Simulation summary

- NbRh (P4/mmm), Ta substituting for Nb, 1 in 16: r2SCAN+SOC average DOS within approximately ±0.4 eV of the Fermi level 0.828 states/eV per atom